Calculated properties

With r2SCAN meta-GGA, we obtain for Cu diffusion along the coincidence interface of Al(111) with N-terminated TiN(111) (matched at 13:12 surface cells, rotated by 16.1°, TiN strained by -1.7% and -1.7%) (remark: this method missed its lab check; an idealized interface; the clean interface may be only metastable) an energy of substitutional Cu relative to the lowest-energy Cu configuration there of 0.00 eV, an energy of the Cu–vacancy complex on Al sites above the most stable Cu configuration there of 0.35 eV and an excess energy of interstitial or interstitialcy Cu over the most favorable Cu state there of 0.99 eV. Calculations on Cu migration along the N-terminated Rh(111)/TiN(111) coincidence interface (matched at 16:13 surface cells, rotated by 13.9°, TiN strained by -0.4% and -0.4%) with r2SCAN meta-GGA (remark: this method missed its lab check; an idealized interface) yield an energy of substitutional Cu relative to the lowest-energy Cu configuration there of 0.00 eV and an energy of the Cu–vacancy complex on Rh sites above the most stable Cu configuration there of 0.45 eV. Calculations on Cu diffusion along the Σ7 (0001) twist grain boundary in hcp Ru with RPBE (remark: the same calculation in r2SCAN missed its lab check) yield an energy of substitutional Cu relative to the lowest-energy Cu configuration there of 0.00 eV and an energy of the Cu–vacancy complex on Ru sites above the most stable Cu configuration there of 1.63 eV.